When PtGaSi (#216) (wavelength: 633, thickness: 10) is calculated with GGA-PBEsol, the chroma C* is 6, the share of sunlight that a flat surface absorbs is 35 %, the transmittance of daylight through a film 10 nm thick is 36 %, the width of the hyperbolic range of photon energy is 0.00 eV, the contrast of the reflectance between polarisations at 633 nm is 0 points and the mean absorption of a small sphere in water from 400 to 700 nm is 21.9 μm² per μm³. When PtAlSi (F-43m) (wavelength: 633, thickness: 10) is calculated with GGA-PBEsol, the chroma C* is 19, the share of sunlight that a flat surface absorbs is 35 %, the share of daylight that a film 10 nm thick passes is 62 % and the width of the hyperbolic range of photon energy is 0.00 eV. We ran GGA-PBEsol on Y3Cu4Ge4 (#71) (wavelength: 300, thickness: 10) and found that its chroma C* is 3, its share of sunlight that a flat surface absorbs is 49 %, its transmittance of daylight through a film 10 nm thick is 25 %, its width of the hyperbolic range of photon energy is 0.00 eV and its contrast of the reflectance between polarisations at 300 nm is 12 points. We ran r²SCAN+rVV10 on Mg2Ga2N (#164) (wavelength: 376, thickness: 10) and found that its chroma C* is 2, its share of sunlight that a flat surface absorbs is 34 %, its transmittance of daylight through a film 10 nm thick is 36 %, its width of the hyperbolic range of photon energy is 1.03 eV and its contrast of the reflectance between polarisations at 376 nm is 1 points. When Pd2GaAl2 (P-3m1) (wavelength: 633, thickness: 10) is calculated with GGA-PBE, the chroma C* is 7, the share of sunlight that a flat surface absorbs is 41 %, the share of daylight that a film 10 nm thick passes is 29 % and the width of the hyperbolic range of photon energy is 0.00 eV. We ran GGA-PBE on MgPt4Al4 (#83) (wavelength: 633, thickness: 10) and found that its chroma C* is 2, its share of sunlight that a flat surface absorbs is 40 %, its share of daylight that a film 10 nm thick passes is 37 % and its width of the hyperbolic range of photon energy is 0.00 eV. When MgGaAl (Pnma) (wavelength: 633, thickness: 10) is calculated with GGA-PBE, the chroma C* is 1, the share of sunlight that a flat surface absorbs is 24 %, the share of daylight that a film 10 nm thick passes is 8 % and the width of the hyperbolic range of photon energy is 0.00 eV. When MgPt2Sn2 (#115) (wavelength: 633, thickness: 10) is calculated with GGA-PBEsol, the chroma C* is 19, the share of sunlight that a flat surface absorbs is 26 %, the transmittance of daylight through a film 10 nm thick is 41 %, the width of the hyperbolic range of photon energy is 0.00 eV and the contrast of the reflectance between polarisations at 633 nm is 7 points. When BaMg3Te (P-6m2) (wavelength: 532, thickness: 10) is calculated with GGA-PBEsol, the chroma C* is 6, the share of sunlight that a flat surface absorbs is 43 %, the transmittance of daylight through a film 10 nm thick is 38 %, the width of the hyperbolic range of photon energy is 0.00 eV and the contrast of the reflectance between polarisations at 532 nm is 11 points. When MgCuAl2 (Cmcm) (wavelength: 532, thickness: 10) is calculated with GGA-PBEsol, the chroma C* is 6, the share of sunlight that a flat surface absorbs is 28 %, the transmittance of daylight through a film 10 nm thick is 10 %, the width of the hyperbolic range of photon energy is 0.00 eV and the contrast of the reflectance between polarisations at 532 nm is 11 points. We ran GGA-PBE on InPb2Te (R-3m) (wavelength: 532, thickness: 10) and found that its chroma C* is 3, its share of sunlight that a flat surface absorbs is 22 %, its share of daylight that a film 10 nm thick passes is 24 % and its width of the hyperbolic range of photon energy is 0.00 eV. When Zr2CdTe (#225) (wavelength: 633, thickness: 10) is calculated with GGA-PBEsol, the chroma C* is 7, the share of sunlight that a flat surface absorbs is 28 %, the transmittance of daylight through a film 10 nm thick is 29 %, the width of the hyperbolic range of photon energy is 0.00 eV and the contrast of the reflectance between polarisations at 633 nm is 0 points. When BaIr2P2 (I4/mmm) (wavelength: 633, thickness: 10) is calculated with GGA-PBEsol, the chroma C* is 8, the share of sunlight that a flat surface absorbs is 54 %, the share of daylight that a film 10 nm thick passes is 38 % and the width of the hyperbolic range of photon energy is 0.00 eV. We ran GGA-PBEsol on BaIn2Ga2 (#139) (wavelength: 300, thickness: 10) and found that its chroma C* is 3, its share of sunlight that a flat surface absorbs is 35 %, its transmittance of daylight through a film 10 nm thick is 14 %, its width of the hyperbolic range of photon energy is 0.00 eV and its contrast of the reflectance between polarisations at 300 nm is 2 points. We ran r²SCAN on NbSe2 (#194) (wavelength: 633, thickness: 200) and found that its chroma C* is 10, its share of sunlight that a flat surface absorbs is 65 %, its transmittance of daylight through a film 200 nm thick is 1 %, its width of the hyperbolic range of photon energy is 0.07 eV and its contrast of the reflectance between polarisations at 633 nm is 3 points. We ran r²SCAN on Pt2ZnIn2Sn (#115) (wavelength: 633, thickness: 10) and found that its chroma C* is 28, its share of sunlight that a flat surface absorbs is 25 %, its transmittance of daylight through a film 10 nm thick is 49 %, its width of the hyperbolic range of photon energy is 0.00 eV and its contrast of the reflectance between polarisations at 633 nm is 4 points. We ran r²SCAN on BaGa3Ge (#107) (wavelength: 200, thickness: 10) and found that its chroma C* is 3, its share of sunlight that a flat surface absorbs is 38 %, its transmittance of daylight through a film 10 nm thick is 16 %, its width of the hyperbolic range of photon energy is 0.00 eV and its contrast of the reflectance between polarisations at 200 nm is 2 points. When AlB2-type ZrB2 (P6/mmm) (wavelength: 633, thickness: 10) is calculated with GGA-PBEsol, the chroma C* is 5, the share of sunlight that a flat surface absorbs is 45 %, the share of daylight that a film 10 nm thick passes is 21 % and the width of the hyperbolic range of photon energy is 0.00 eV. We ran r²SCAN on TaNb2O3 (#123) (wavelength: 633, thickness: 10) and found that its chroma C* is 5, its share of sunlight that a flat surface absorbs is 43 %, its transmittance of daylight through a film 10 nm thick is 23 %, its width of the hyperbolic range of photon energy is 0.00 eV and its contrast of the reflectance between polarisations at 633 nm is 3 points. We ran r²SCAN on Zr2MoRu (#225) (wavelength: 633, thickness: 10) and found that its chroma C* is 0.00, its share of sunlight that a flat surface absorbs is 35 %, its transmittance of daylight through a film 10 nm thick is 21 %, its width of the hyperbolic range of photon energy is 0.00 eV, its contrast of the reflectance between polarisations at 633 nm is 0 points and its mean absorption of a small sphere in water from 400 to 700 nm is 11.4 μm² per μm³. When ScTiRh5P2 (#123) (wavelength: 405, thickness: 10) is calculated with r²SCAN, the chroma C* is 1, the share of sunlight that a flat surface absorbs is 40 %, the transmittance of daylight through a film 10 nm thick is 13 %, the width of the hyperbolic range of photon energy is 0.00 eV and the contrast of the reflectance between polarisations at 405 nm is 4 points. When YNi2Zn3 (#191) (wavelength: 633, thickness: 10) is calculated with GGA-PBEsol, the chroma C* is 2, the share of sunlight that a flat surface absorbs is 35 %, the transmittance of daylight through a film 10 nm thick is 32 %, the width of the hyperbolic range of photon energy is 0.00 eV, the contrast of the reflectance between polarisations at 633 nm is 22 points and the mean absorption of a small sphere in water from 400 to 700 nm is 21.0 μm² per μm³. We ran GGA-PBE on HfMoSi (#216) (wavelength: 633, thickness: 10) and found that its chroma C* is 25, its share of sunlight that a flat surface absorbs is 31 %, its share of daylight that a film 10 nm thick passes is 31 % and its width of the hyperbolic range of photon energy is 0.00 eV. We ran r²SCAN on CaNiGeH (#129) (wavelength: 633, thickness: 10) and found that its chroma C* is 14, its share of sunlight that a flat surface absorbs is 51 %, its share of daylight that a film 10 nm thick passes is 48 % and its width of the hyperbolic range of photon energy is 0.75 eV.